Calculated properties

Task: estimate the r2SCAN+rVV10 result for an S vacancy near the interface of amorphous HfO2 on monolayer WS2 (1.5 Å into the monolayer WS2 from interface 1, at a site bonded to 3 W) (remark: one site in one model; one charge is only metastable; the same calculation in HSE06 missed its lab check).
Answer: trap energy above the valence band of 1L WS₂, -1/-2 transition 1.92 eV